First-principles data

According to DFT-PBE, a sheet of AgBiP₂Te₆ (remark: doubtful) has a conduction band minimum below the vacuum level of 4.6 eV.

According to PBE0@PBE, a sheet of ordered W₀.₅Mo₀.₅Se₂ (keeping the WMoS₄ lattice) has a conduction band minimum below the vacuum level of 3.1 eV.

According to DFT (LDA), a sheet of SSeW has a conduction band minimum below the vacuum level of 3.9 eV.

At the DFT-PBEsol level, a sheet of Ga₆S₃Se₂Te (uniaxial Δa/a_0 = +0.8%, with a the shortest lattice vector) (remark: doubtful) shows a conduction band minimum below the vacuum level of 4.2 eV.

According to HSE06@PBE, a sheet of ordered InTe₀.₅Se₀.₅ (isotropic in-plane strain of +2%) (remark: doubtful) has a conduction band minimum below the vacuum level of 4.3 eV.

According to HSE03, a sheet of GeSb₄SnTe₈ (remark: doubtful: the k-points may have missed a band edge, or a crossing of bands) has a conduction band minimum below the vacuum level of 4.1 eV.

At the DFT-PBEsol level, a sheet of ordered W₀.₅Mo₀.₅O₃ (isotropic in-plane strain of +0.75%) (remark: doubtful) shows a conduction band minimum below the vacuum level of 6.9 eV.

At the DFT (LDA) level, a sheet of GeSSe (isotropic in-plane strain of +3%) (remark: doubtful) shows a conduction band minimum below the vacuum level of 6.1 eV.

At the HSE06@PBE level, a sheet of ordered W₀.₅Mo₀.₅S₂ (uniaxial strain ε_yy = +1.5%, y in-plane and ⊥ shortest lattice vector) shows a conduction band minimum below the vacuum level of 3.7 eV.

According to DFT-r2SCAN, a sheet of cadmium(II) bromide (keeping the HgBr₂ lattice) has a conduction band minimum below the vacuum level of 3.9 eV.

According to PW91, a sheet of ordered AlSe₀.₅S₀.₅ (remark: doubtful) has a conduction band minimum below the vacuum level of 4.0 eV.

At the DFT-PBEsol level, a sheet of indium(II) sulfide shows a conduction band minimum below the vacuum level of 4.5 eV.

According to DFT-PBE, a sheet of germanium monoselenide (isotropic in-plane strain of +0.8%) has a conduction band minimum below the vacuum level of 3.6 eV.

At the RPBE level, a sheet of GeS₄Sb₂ (isotropic in-plane strain of +1%) (remark: doubtful) shows a conduction band minimum below the vacuum level of 4.9 eV.

At the DFT-PBE level, a sheet of ordered InSe₀.₅S₀.₅ (isotropic in-plane strain of -1.2%) (remark: doubtful) shows a conduction band minimum below the vacuum level of 4.8 eV.

At the PW91 level, a sheet of germanium(IV) selenide (keeping the HfSe₂ lattice) shows a conduction band minimum below the vacuum level of 5.8 eV.

According to DFT (LDA), a sheet of PtS₄Sn (isotropic in-plane strain of +2%) has a conduction band minimum below the vacuum level of 5.2 eV.

At the r2SCAN+rVV10 level, a sheet of SnPt2S2Te3Se (remark: doubtful) shows a conduction band minimum below the vacuum level of 4.2 eV.

At the DFT-HSE06 level, a sheet of ordered SiAs₀.₅P₀.₅ (isotropic in-plane strain of +1%) (remark: doubtful) shows a conduction band minimum below the vacuum level of 3.7 eV.

According to revPBE, a sheet of Sn2GeCdO4 (remark: doubtful) has a conduction band minimum below the vacuum level of 2.9 eV.

At the DFT-PBE level, a sheet of molybdic oxide (isotropic in-plane strain of +2%) shows a conduction band minimum below the vacuum level of 6.4 eV.

At the DFT-PBEsol level, a sheet of Cl₆FeSc (isotropic in-plane strain of -1%) shows a conduction band minimum below the vacuum level of 6.6 eV.

According to PW91, a sheet of CrGe₂MoTe₆ (uniaxial strain ε_yy = +2%, y in-plane and ⊥ shortest lattice vector) has a conduction band minimum below the vacuum level of 4.8 eV.

According to DFT-PBEsol, a sheet of AsSbS3 (remark: doubtful) has a conduction band minimum below the vacuum level of 4.9 eV.